Within LAK on r2SCAN geometries, an In atom (bonded to 5 O; to 6 O without the defect; 2.26 Å from the defect) at an O vacancy with one H 2.8 Å away (charge -1; as H on metal; the missing O was bonded to 3 In; the metals nearest to the vacant site are In at 1.5 Å, In at 1.9 Å, In at 2.3 Å, In at 2.8 Å and In at 3.4 Å) in amorphous In-Zn oxide (In:Zn = 5:1) (remark: such values missed their lab check, which had only other elements; a learned potential made the glass; metals trap two of the electrons, and in HSE06 such forms are almost never as stable as charge +1) is found to have a quadrupole coupling C_Q of ¹¹⁵In of -136 MHz.

Within LAK on r2SCAN geometries, an In atom (bonded to 6 O; 3.86 Å from the defect) at interstitial H (charge -1; as H on metal; nearest metals In at 1.8 Å, In at 1.8 Å, In at 3.2 Å, In at 3.5 Å and In at 3.6 Å) in amorphous In-Zn mixed oxide with a molar In-to-Zn ratio of 2:1 (remark: such values missed their lab check, which had only other elements; a learned potential made the glass; usually not the lowest form at this charge; includes a lasting rearrangement of the glass) is found to have a quadrupole coupling C_Q of ¹¹⁵In of -123 MHz.

An In atom (bonded to 5 O; 2.63 Å from the defect) at an O vacancy holding two H (charge +2; as one H on metal and a hydroxyl; the missing O was bonded to 2 In and 1 Ga; nearest metals Ga at 1.9 Å, In at 2.2 Å, In at 2.2 Å, In at 3.4 Å and In at 3.7 Å) in amorphous In-Ga oxide (In:Ga = 2:1) was studied in r²SCAN (remark: such values missed their lab check, which had only other elements; a learned potential made the glass), where its quadrupole coupling C_Q of ¹¹⁵In equals 279 MHz and its field-gradient asymmetry η equals 0.67.

Within HSE06 on r2SCAN geometries, an In atom (bonded to 6 O at 2.13 to 2.45 Å) in In2O3 in the amorphous state (quenched structure 7, no defects) (remark: such values missed their lab check, which had only other elements; a learned potential made the glass) is found to have a quadrupole coupling C_Q of ¹¹⁵In of -176 MHz.